We ran AM05 on the (001) face of V₃Zn₂N (P4₁32) (t_film = 8.1 Å) and found that its WF is 3.4 eV.